We ran rev-vdW-DF2 on the reaction chd* → cyclo[CH2CHCHCHCHCH]* + H* on Ir(111) precovered with 1.9 hfac per nm² (1.61 nm² cell, chd: 1,3-cyclohexadiene, hfac: hexafluoroacetylacetonate) and found that its stretched C-H bond length in the TS geometry (bond breaking) is 1.53 Å, its transition-state imaginary-mode wavenumber with immobile slab atoms, sign dropped is 726 1/cm, its q_Bader(ads) at the TS is 0.14 e and its ΔE_ZPE‡ for the forward reaction is -0.11 eV.